{"compound": "solid Lu(C14H26NO2)3 (C14H26NO2 has SMILES COCCN=C(C=C([O-])C(C)(C)C)C(C)(C)C)", "system": "molecular crystal, space group P21/c, 4 formula units per primitive cell, hypothetical packing copied from the Er analogue", "method": "PBE0-D4//rev-vdW-DF2", "remark": "the same calculation in rev-vdW-DF2 missed its lab check on differences between like compounds", "static sublimation energy without vibrational contributions [kJ mol⁻¹]": 150.8, "heat of sublimation at 298 K (approximated as static energy − 2RT) [kJ mol⁻¹]": 145.9, "D4 dispersion contribution to the static sublimation energy [kJ mol⁻¹]": 186.2}